Si: silicon with 1 Pd and 2 H added, and 1 Si removed, in charge state −1, structure e3d7f9 by r2SCAN → E_rel (start = 0) -2.39 eV